First-principles data

Compound; Symmetry; Case; Method; Remark; Result
tritantalum pentanitride (Ta3N5); Cmcm, no. 63; Au substituting for Ta, on the 8f site with 6 N neighbours at a mean 2.09 Å; r²SCAN; -; "shortest Au–N separation, defect charge -2 2.00 Å; Au dopant offset from the lattice site at q = -2 0.62 Å; shortest Au–N separation, defect charge -4 1.99 Å; Au dopant offset from the lattice site at q = -4 1.21 Å"
amorphous Si3N4 with 4.3 NH2 and 4.3 NH per nm²; -; band of the antisymmetric deformation of CH3 bonded to N (12 modes per cell) at the reacting site after the step N-H* + Hf(NMe2)4 → N-Hf(NMe2)3* + HNMe2, 1.2 nm² cell; rev-vdW-DF2; "such values missed their lab check in r2SCAN+rVV10; one small patch, and a learned potential made the glass; the product may have lower forms"; intensity-weighted centroid of the harmonic frequencies 1429 cm-1
third intermediate in the aqueous cleavage of the Si-O bond of Si(OH)3-OSi(CH3)3 (a cluster model of a silylated oxide or low-k film) by H3PO4; -; "3 further explicit waters, etchant at 1 mol/L, associative path; at this point: adduct"; ωB97M-V/SMD//B3LYP-D4; -; "Wiberg bond order (WBO) of the silicon–oxygen bond to the leaving group 0.45; IAO charge on the central Si atom 1.89 e; IAO charge q(O) of the leaving atom -0.84 e"
elemental silicon (Si); -; As on a lattice site adjacent to Te on a lattice site, net spin 1 μB at charge +2 and 0 μB at charge +1; DD-r2SCAN; "it has rearranged away from the named sites; the pair isn't bound at some charges; one vibration describes it poorly; such values missed their lab check"; "Huang–Rhys factor on the q = +2 potential energy surface, starting from the q = +1 structure 35; ħω_eff, charge state q = +2, along the +2/+1 configuration coordinate 12 meV; Huang–Rhys factor on the q = +1 potential energy surface, starting from the q = +2 structure 21; ħω_eff, charge state q = +1, along the +2/+1 configuration coordinate 13 meV; luminescence band width at 0 K for capture of an electron by the defect with charge +2 0.07 eV"